Simulation summary

crystal  symmetry  case  method  result
CaTi2Ir2  I4/mmm  at 7.5 GPa  DFT (LDA)  N(E) within ~0.2 eV of E<sub>F</sub> 0.804 states/eV per atom
tetragonal intermetallic CaZn<sub>3</sub>Al<sub>4</sub>  P4/mmm  -  DFT (r2SCAN)  N(E) within ~0.2 eV of E<sub>F</sub> 0.287 states/eV per atom
orthorhombic tin germanide (SnGe<sub>5</sub>)  Imm2  +3% (010) biaxial strain  DFT (LDA)  N(E) within ~0.2 eV of E<sub>F</sub> 0.043 states/eV per atom; strain energy 18.87 meV/atom; mean in-plane stress σ<sub>∥</sub> (positive = tensile) 4.006 GPa
trigonal magnesium lanthanum nickel phosphide (MgLaNi<sub>2</sub>P<sub>2</sub>)  P-3m1  -1% (11-20) biaxial strain  hybrid DFT (HSE06)  N(E) within ~0.2 eV of E<sub>F</sub> 0.319 states/eV per atom; strain energy 2.439 meV/atom; mean in-plane stress σ<sub>∥</sub> (positive = tensile) -2.520 GPa